Ni9Ga [P4/m] (no spin) was studied in GGA-PBE, where its calculated band gap equals 0.00 eV. Within r²SCAN+rVV10, Au2FeMn [Fm-3m] is found to have a density of 13.37 g/cm³, an energy above competing phases of 148 meV/atom, a cohesive energy of 4.08 eV/atom and a states at Fermi level of 0.60 per eV per atom. Co6Sn5Y3 [Immm] was studied in GGA-PBE, where its net moment equals 0.00 μB/atom. In5IrK [P4/mmm] was studied in r²SCAN, where its energy of formation equals -0.18 eV/atom. Within r²SCAN, zinc tin nitride (ZnSnN2) [Pm] is found to have an energy of formation of -0.08 eV/atom. Within GGA-PBE, Te3Ti5 [P6_3/mcm] is found to have a volume of 19.2 Å³/atom. When HO3P (phase not stated) is measured, the formation enthalpy is -948.5 kJ/mol (single crystal, 298.15 K, relative to white phosphorus). Within r²SCAN+D4, HO3P [P2_1] is found to have an energy of formation of -1.90 eV/atom. Within r²SCAN, BiCsO8Se2 [P-3] is found to have a density of 4.54 g/cm³, an energy above competing phases of 5 meV/atom and a cohesive energy of 3.67 eV/atom. Within r²SCAN+rVV10, Ni3O6Zn2 [C2/m] is found to have a largest atomic moment of 1.26 μB, a magnetisation of 0.44 T, a size of the spin polarisation at Fermi level of 100 % and a lead of parallel spins over the best other order of 11 meV per magnetic atom. potassium manganese chloride (KMnCl3) [Pnma] was studied in r²SCAN+U+rVV10, where its volume equals 23.9 Å³/atom. Fe2La2N5 [P4/mmm] was studied in r²SCAN, where its largest atomic moment equals 2.45 μB, its magnetisation equals 0.00 T, its size of the spin polarisation at Fermi level equals 0.0 % and its lead of parallel spins over the best other order equals -34.6 meV per magnetic atom. Within r²SCAN, Cd4NaPt3 [P4/mmm] is found to have an energy of formation of -0.32 eV/atom. Within r²SCAN, FeNiPt [Imm2] is found to have a largest atomic moment of 3.24 μB, a magnetisation of 1.26 T, a size of the spin polarisation at Fermi level of 44 % and a lead of parallel spins over the best other order of 57 meV per magnetic atom. Bi2ClF3O [P-1] was studied in r²SCAN+rVV10, where its volume equals 16.2 Å³/atom. Fe3Ir3Ga2 [P4/mmm] (double counting: fixed, kelvin: 600) was studied in PBEsol+DMFT at 600 K with a fixed double counting, paramagnetic, where its paramagnet's gap by DMFT equals 0.0 eV, its paramagnet's largest lasting local moment along one axis by DMFT equals 2.6 μB and its largest instantaneous local moment along one axis by DMFT equals 2.80 μB. Measurements on Al2O3(H2O) (phase not stated) find a formation enthalpy of -471 kcal/mol (298 K). Within HSE06+D3, AlO(OH) [Pmn21] is found to have an energy of formation of -2.43 eV/atom. Within GGA-PBE, IrRe [Pmma] is found to have an energy of formation of -0.29 eV/atom. CaMo6Se2S6 [R-3] was studied in r²SCAN, where its density equals 5.55 g/cm³, its energy above competing phases equals 33 meV/atom, its cohesive energy equals 4.86 eV/atom and its states at Fermi level equals 0.52 per eV per atom. Within HSEsol, Cs2NaGaAs2 [Ibam] is found to have an energy of formation of -0.60 eV/atom. A15 Nb3Os was studied in GGA-PBE, where its shear modulus equals 89.2 GPa and its Young's modulus equals 237 GPa. Zn2ThSe4 [Cccm] was studied in Slack's formula on r²SCAN+rVV10's elastic constants, where its lattice thermal conductivity at 300 K by Slack's formula equals 3.4 W/(m K). Within r²SCAN+rVV10, AgBr3Cs [I4/mmm] is found to have an energy of formation of -1.10 eV/atom. Np2Pt3Si4 [P2_1/c] was studied in r²SCAN, where its volume equals 17.8 Å³/atom. Within r²SCAN, LuNi4Cd [F-43m] is found to have a density of 10.55 g/cm³, an energy above competing phases of -41 meV/atom, a cohesive energy of 4.34 eV/atom and a states at Fermi level of 0.67 per eV per atom.